Simulation summary

compound	symmetry	case	method	remark	result
cubic Al3Ca4LiN6	Im-3m	-	HSE06	-	formation energy -0.38 eV per atom
CdPbF6	R-3	-	r²SCAN	-	volume 12.1 Å³ per atom
ScIr2RhB2	Cmmm	-	PBEsol	-	bulk modulus 262 GPa
monoclinic MoTa2CO2	Pm	-	r2SCAN+D3(BJ)	-	density of states within about 0.2 eV of the Fermi level 0.463 states/eV per atom
K6Zn3O	C2/m	-	MACE-MPA-0 (machine-learned potential)	without LO-TO splitting	highest zone-center phonon 252 cm⁻¹
monoclinic Cd2SnCs2Te4	C2/m	on the lattice of Rb2SnCd2Te4	DSH	-	calculated smallest direct gap 2.071 eV
rhombohedral Al3CuNbTa	R3m	+1% uniaxial strain along [1-100]	PET-MAD-S 1.6 (machine-learned potential)	-	energy relative to the unstrained cell 1.250 meV/atom; uniaxial stress, positive in tension 2.630 GPa
cubic AlLa3O	Pm-3m	+2.25% shear strain between [110] and [001]	r²SCAN	-	mean distance to the nearest neighbour 2.723 Å; shortest distance from O to its first shell of neighbours 2.519 Å; longest distance from O to its first shell of neighbours 2.520 Å
tetragonal NbSr2O4	I4/mmm	-	HSEsol	-	density of states within about 0.2 eV of the Fermi level 0.271 states/eV per atom
tetragonal ordered Hg0.6Zn0.4Te	I-4m2	+2.4% uniaxial strain along [001]	LDA	-	volume 31.3 Å³ per atom
orthorhombic Al5Ag	Pmmm	-	EAM (force field)	-	lowest optical phonon at the zone centre (negative if imaginary) 68.61 cm⁻¹
triclinic GaHg2CuSe2S2	P1	-	PBEsol+U	doubtful: it includes the strain energy of another functional's geometry	energy of mixing from CuHg2GaSe4 and CuHg2GaS4 in the I-4 structure 2.713 meV/atom
trigonal Sn2In3	P-3m1	-	HSE06	-	formation energy 0.08 eV per atom
Ga7P2As2Sb3	I-4m2	-	PET-MAD-S 1.6 (machine-learned potential)	-	lowest optical phonon at the zone centre (negative if imaginary) 43.63 cm⁻¹; mean lattice thermal conductivity at 300 K 17.72 W/(m K); lattice thermal conductivity across the c axis at 300 K 21.20 W/(m K); mean lattice thermal conductivity at 300 K with a single isotope of each element 18.07 W/(m K)
rhombohedral ordered GaP0.6Sb0.4	R3m	-	HSE06	-	calculated band gap 0.27 eV
orthorhombic Mo5Nb3	Amm2	-	LDA	doubtful: it includes the strain energy of another functional's geometry	formation energy -0.08 eV per atom